Simulation summary

Mg₄AsPN₆ [Cm, no. 8] by PBEsol+D3 (remark: doubtful: it includes the strain energy of another functional's geometry) → energy of mixing from Mg2PN3 and Mg2AsN3 in the Cmc21 structure 6.643 meV/atom